Calculated properties

| compound | symmetry | functional | density of states N(E) averaged over approximately E$_{F}$ ± 0.4 eV [states/eV per atom] |
|---|---|---|---|
| tetragonal Zr$_{4}$Ag$_{3}$Au$_{5}$ | I4mm, #107 | GGA-PBEsol | 0.417 |